According to r2SCAN+rVV10, SiSSe (space group Ima2, no. 46) (biaxially strained by +2% in the (010) plane) (remark: doubtful: it relaxed to a cell whose proportions differ from the given one's by over 8%) has a strain energy E<sub>s</sub> of 3.510 meV per atom and an average in-plane stress (tensile positive) of 1.068 GPa.
At the GFN1-xTB (tight binding) level, In<sub>4</sub>NAs<sub>3</sub> (space group R3m, no. 160) (biaxially strained by -0.8% in the (0001) plane) shows a strain energy E<sub>s</sub> of 0.920 meV per atom and an average in-plane stress (tensile positive) of -0.634 GPa.
According to DFT-LDA, zinc blende ZnS (biaxially strained by +1% in the (111) plane) has a strain energy E<sub>s</sub> of 1.942 meV per atom and an average in-plane stress (tensile positive) of 1.628 GPa.
According to PET-OMat-S+D3(BJ) (machine-learned potential), monoclinic silver carbonate (+0.75% [001]/[010] shear strain) has a strain energy E<sub>s</sub> of 0.056 meV per atom and a shear stress σ<sub>s</sub> of 0.199 GPa.
According to DFT (PBEsol), InGa2AlAs4 (space group Pmm2) (+2.4% biaxial strain in the (100) plane, other dimensions held) has a strain energy E<sub>s</sub> of 13.15 meV per atom and an average in-plane stress (tensile positive) of 3.464 GPa.
According to DFT (PBEsol), CoLaPoO<sub>6</sub> (space group P312, no. 149) (biaxially strained by +1.5% in the (0001) plane) has a strain energy E<sub>s</sub> of 4.496 meV per atom and an average in-plane stress (tensile positive) of 3.493 GPa.
At the mBEEF level, Al<sub>2</sub>GaScN<sub>4</sub> (space group Pmm2, no. 25) (biaxially strained by +1% in the (001) plane) shows a strain energy E<sub>s</sub> of 1.344 meV per atom and an average in-plane stress (tensile positive) of 2.103 GPa.
According to GFN1-xTB (tight binding), SnSi<sub>3</sub> (space group Cm, no. 8) (biaxially strained by +3% in the (001) plane) has a strain energy E<sub>s</sub> of 16.16 meV per atom and an average in-plane stress (tensile positive) of 3.495 GPa.
At the rigid-ion Morse (force field) level, zinc oxide (ZnO) (-0.5% uniaxial strain parallel to [1-100]) shows a strain energy E<sub>s</sub> of 0.095 meV per atom and an axial stress under uniaxial loading (tensile positive) of -0.517 GPa.
At the DFT (r2SCAN) level, ZnCdSe<sub>2</sub> (space group R3m, no. 160) (biaxially strained by +1% in the (0001) plane) shows a strain energy E<sub>s</sub> of 1.418 meV per atom and an average in-plane stress (tensile positive) of 0.972 GPa.
According to DFT (r2SCAN), carbon (C) (space group Fd-3m, no. 227) (biaxially strained by +1.5% in the (110) plane) has a strain energy E<sub>s</sub> of 9.721 meV per atom and an average in-plane stress (tensile positive) of 17.86 GPa.
According to DFT (r2SCAN), PbSnS2 (space group R-3m) (+1% biaxial strain in the (0001) plane) has a strain energy E<sub>s</sub> of 1.263 meV per atom and an average in-plane stress (tensile positive) of 0.842 GPa.